monoclinic Mn2 S6 Ti1 (space group C2/m, #12), P = 4 GPa / PBEsol+DMFT / maximum long-time d-shell magnetic moment in the paramagnetic phase: 2.629 Bohr magnetons / largest instantaneous d-shell magnetic moment: 2.962 Bohr magnetons
trigonal Hg1 Mn1 Se1 Te1 (space group P3m1, #156) / PBEsol+DMFT / maximum long-time d-shell magnetic moment in the paramagnetic phase: 4.538 Bohr magnetons / largest instantaneous d-shell magnetic moment: 4.577 Bohr magnetons
TiP (space group Fm-3m) / PBEsol+DMFT / maximum long-time d-shell magnetic moment in the paramagnetic phase: 0.129 Bohr magnetons / largest instantaneous d-shell magnetic moment: 1.606 Bohr magnetons / quasiparticle mass enhancement: 1.175
monoclinic ordered Hf1.5Ti2.5C2SO (space group Pm, #6), at the lattice parameters of Hf3Zr5C4S2O2 / PBEsol+DMFT / maximum long-time d-shell magnetic moment in the paramagnetic phase: 0.139 Bohr magnetons / largest instantaneous d-shell magnetic moment: 1.555 Bohr magnetons / quasiparticle mass enhancement: 1.190
tetragonal Ga1 Ni1 Sc2 (space group P4/mmm, #123) / PBEsol+DMFT / maximum long-time d-shell magnetic moment in the paramagnetic phase: 0.092 Bohr magnetons / largest instantaneous d-shell magnetic moment: 1.030 Bohr magnetons / quasiparticle mass enhancement: 1.137
Mn5B3 (space group I4/mcm) / PBEsol+DMFT / maximum long-time d-shell magnetic moment in the paramagnetic phase: 1.129 Bohr magnetons / largest instantaneous d-shell magnetic moment: 2.243 Bohr magnetons / quasiparticle mass enhancement: 2.503
tetragonal Co8 Fe1 (space group I4/mmm, #139) / PBEsol+DMFT / maximum long-time d-shell magnetic moment in the paramagnetic phase: 1.689 Bohr magnetons / largest instantaneous d-shell magnetic moment: 2.342 Bohr magnetons / quasiparticle mass enhancement: 2.306
rhombohedral Fe3 Sn2 (space group R-3m, #166) / PBEsol+DMFT / maximum long-time d-shell magnetic moment in the paramagnetic phase: 1.490 Bohr magnetons / largest instantaneous d-shell magnetic moment: 2.170 Bohr magnetons / quasiparticle mass enhancement: 3.641
orthorhombic Co6 Si1 V5 (space group Cmmm, #65) / PBEsol+DMFT / maximum long-time d-shell magnetic moment in the paramagnetic phase: 0.716 Bohr magnetons / largest instantaneous d-shell magnetic moment: 1.983 Bohr magnetons / quasiparticle mass enhancement: 2.027
trigonal ordered MoS0.5Te1.5 (space group P3m1, #156), +3% isotropic strain within the (0001) plane / PBEsol+DMFT / maximum long-time d-shell magnetic moment in the paramagnetic phase: 0.136 Bohr magnetons / largest instantaneous d-shell magnetic moment: 1.808 Bohr magnetons / quasiparticle mass enhancement: 1.178
monoclinic Ag1 Au1 S8 V4 (space group Cm, #8) / PBEsol+DMFT / maximum long-time d-shell magnetic moment in the paramagnetic phase: 0.482 Bohr magnetons / largest instantaneous d-shell magnetic moment: 1.847 Bohr magnetons / quasiparticle mass enhancement: 1.543
tetragonal O6 V2 W1 (space group P42/mnm, #136), -0.75% strain applied along the [100] axis / PBEsol+DMFT / maximum long-time d-shell magnetic moment in the paramagnetic phase: 1.908 Bohr magnetons / largest instantaneous d-shell magnetic moment: 2.152 Bohr magnetons
Mo5Ge3 (space group I4/mcm) / PBEsol+DMFT / maximum long-time d-shell magnetic moment in the paramagnetic phase: 0.102 Bohr magnetons / largest instantaneous d-shell magnetic moment: 1.768 Bohr magnetons / quasiparticle mass enhancement: 1.126
trigonal Cl2 Co1 (space group P-3m1, #164) / PBEsol+DMFT / maximum long-time d-shell magnetic moment in the paramagnetic phase: 2.875 Bohr magnetons / largest instantaneous d-shell magnetic moment: 2.897 Bohr magnetons
tetragonal Cu1 Hf1 Ru2 (space group P4/mmm, #123) / PBEsol+DMFT / maximum long-time d-shell magnetic moment in the paramagnetic phase: 0.238 Bohr magnetons / largest instantaneous d-shell magnetic moment: 1.523 Bohr magnetons / quasiparticle mass enhancement: 1.242
monoclinic Co1 Pt1 Se4 (space group P2/m, #10) / PBEsol+DMFT / maximum long-time d-shell magnetic moment in the paramagnetic phase: 0.060 Bohr magnetons / largest instantaneous d-shell magnetic moment: 1.340 Bohr magnetons / quasiparticle mass enhancement: 1.121
orthorhombic Al1 B4 Mn3 (space group Pmmm, #47), +2% isotropic strain within the (001) plane / PBEsol+DMFT / maximum long-time d-shell magnetic moment in the paramagnetic phase: 1.373 Bohr magnetons / largest instantaneous d-shell magnetic moment: 2.235 Bohr magnetons
LaNiAs2 (space group P4/nmm), -1% biaxial strain in the (001) plane / PBEsol+DMFT / maximum long-time d-shell magnetic moment in the paramagnetic phase: 0.126 Bohr magnetons / largest instantaneous d-shell magnetic moment: 1.014 Bohr magnetons / quasiparticle mass enhancement: 1.263
tetragonal Co2 Fe5 Ni1 Pt2 (space group P4mm, #99), -2.4% isotropic strain within the (100) plane / PBEsol+DMFT / maximum long-time d-shell magnetic moment in the paramagnetic phase: 2.504 Bohr magnetons / largest instantaneous d-shell magnetic moment: 2.761 Bohr magnetons
rhombohedral C3 Hf1 Nb2 W1 (space group R3m, #160), P = 1.5 GPa / PBEsol+DMFT / maximum long-time d-shell magnetic moment in the paramagnetic phase: 0.095 Bohr magnetons / largest instantaneous d-shell magnetic moment: 1.684 Bohr magnetons / quasiparticle mass enhancement: 1.041
monoclinic Rb1 Ru1 S2 (space group C2/c, #15), P = 1.5 GPa / PBEsol+DMFT / maximum long-time d-shell magnetic moment in the paramagnetic phase: 0.271 Bohr magnetons / largest instantaneous d-shell magnetic moment: 1.610 Bohr magnetons / quasiparticle mass enhancement: 1.181
Zr2TiPt4Si4 (space group Immm), -1.2% uniaxial strain along [010] / PBEsol+DMFT / maximum long-time d-shell magnetic moment in the paramagnetic phase: 0.218 Bohr magnetons / largest instantaneous d-shell magnetic moment: 1.626 Bohr magnetons / quasiparticle mass enhancement: 1.099
Ru2NiAl2 (space group I4mm) / PBEsol+DMFT / maximum long-time d-shell magnetic moment in the paramagnetic phase: 0.278 Bohr magnetons / largest instantaneous d-shell magnetic moment: 1.500 Bohr magnetons / quasiparticle mass enhancement: 1.358
orthorhombic In1 Ti5 (space group Cmmm, #65) / PBEsol+DMFT / maximum long-time d-shell magnetic moment in the paramagnetic phase: 0.465 Bohr magnetons / largest instantaneous d-shell magnetic moment: 1.721 Bohr magnetons / quasiparticle mass enhancement: 1.293
cubic Fe1 Mn1 Mo1 Zn1 (space group F-43m, #216), -1.5% isotropic strain within the (001) plane / PBEsol+DMFT / maximum long-time d-shell magnetic moment in the paramagnetic phase: 0.913 Bohr magnetons / largest instantaneous d-shell magnetic moment: 2.136 Bohr magnetons / quasiparticle mass enhancement: 1.751
tetragonal Ga1 Mn2 Ru1 (space group P4/mmm, #123) / PBEsol+DMFT (remark: not the ground state) / maximum long-time d-shell magnetic moment in the paramagnetic phase: 2.807 Bohr magnetons / largest instantaneous d-shell magnetic moment: 3.159 Bohr magnetons
monoclinic Cr1 In1 Te4 (space group P2/m, #10) / PBEsol+DMFT / maximum long-time d-shell magnetic moment in the paramagnetic phase: 3.047 Bohr magnetons / largest instantaneous d-shell magnetic moment: 3.323 Bohr magnetons
hexagonal Se2 Te4 V3 (space group P-6m2, #187) / PBEsol+DMFT / maximum long-time d-shell magnetic moment in the paramagnetic phase: 0.787 Bohr magnetons / largest instantaneous d-shell magnetic moment: 1.990 Bohr magnetons / quasiparticle mass enhancement: 1.783
hexagonal Te2 V1 (space group P-6m2, #187) / PBEsol+DMFT / maximum long-time d-shell magnetic moment in the paramagnetic phase: 0.810 Bohr magnetons / largest instantaneous d-shell magnetic moment: 2.016 Bohr magnetons / quasiparticle mass enhancement: 1.853
LiCa2RuO6 (space group I4/m) / PBEsol+DMFT / maximum long-time d-shell magnetic moment in the paramagnetic phase: 0.515 Bohr magnetons / largest instantaneous d-shell magnetic moment: 1.750 Bohr magnetons / quasiparticle mass enhancement: 1.347
MgTi2O4 (space group Cmcm) / PBEsol+DMFT / maximum long-time d-shell magnetic moment in the paramagnetic phase: 0.209 Bohr magnetons / largest instantaneous d-shell magnetic moment: 1.342 Bohr magnetons / quasiparticle mass enhancement: 1.432
tetragonal Nb1 W7 (space group P4/mmm, #123) / PBEsol+DMFT / maximum long-time d-shell magnetic moment in the paramagnetic phase: 0.083 Bohr magnetons / largest instantaneous d-shell magnetic moment: 1.692 Bohr magnetons / quasiparticle mass enhancement: 1.010